DFT results

Compound & Space group & Theory & Result \\
\hline
Ga4Al2N3P3 & P3m1 & PET-OMAD-S (machine-learned potential) & Hill shear modulus 55.34 GPa; modulus of elasticity (Hill average) 142.7 GPa; elastic tensor component C$_{11}$ 181.0 GPa; elastic tensor component C$_{12}$ 72.44 GPa; elastic tensor component C$_{13}$ 69.03 GPa; elastic tensor component C$_{33}$ 239.0 GPa \\
TiHf$_2$O$_6$ & No. 162 & DFT-LDA & ΔH$_f$ -3.60 eV atom⁻¹ \\
ZnAl$_2$SnN$_4$ & No. 121 & GGA-PBEsol & ε$_s$ 10.2 \\
Sc$_2$In$_2$AlN$_5$ & No. 160 & GGA-PBEsol & bulk modulus K 205 GPa \\